Compound, System, Theory, Remark, "E_bind (>0 if bound) with respect to 2 separate H_i at 4.9 Å inside a-In2O3, E_F at the a-In2O3 conduction-band minimum [eV]"
In vacancy with 2 added H atoms near the amorphous HfO2/amorphous In2O3 interface, 0.8 Å from interface 1 on the amorphous In2O3 side, HSE06 hybrid DFT, one site in one model; not checked against measurements, 0.43